Crystal & Case & Functional & Remark & Result \\
\hline
hydroxylated hexagonal La2O3(0001), with 10.0 OH per nm² & reaction O-AlCl2* + H2O → O-AlCl(OH)* + HCl (co-reactant's ligand exchange; following O-H* + AlCl3 → O-AlCl2* + HCl; the grafted Al is bonded to one O and one OH of the surface), 1.20 nm² cell & ωB97M-V//r2SCAN+rVV10 & not checked against measurements; other bonds change too & energy of the separated products relative to the separated reactants 0.43 eV; E$_{rxn}$ with the gaseous product still adsorbed, relative to the separated reactants 0.19 eV; energy needed to release the adsorbed product into the gas phase 0.24 eV \\
hydroxylated monoclinic HfO2(-111), with 2.3 terminal OH and 2.3 bridging OH per nm² & reaction O-H* + O-Hf(OtBu)3* → (O)2Hf(OtBu)2* + tBuOH (later ligand exchange; following O-H* + Hf(OtBu)4 → O-Hf(OtBu)3* + tBuOH; the grafted Hf is bonded to two O of the surface), 1.31 nm² cell & r2SCAN+rVV10 & not checked against measurements; may be largely strain; other bonds change too & reaction energy to the separated products 2.16 eV; energy needed to release the adsorbed product into the gas phase 0.91 eV \\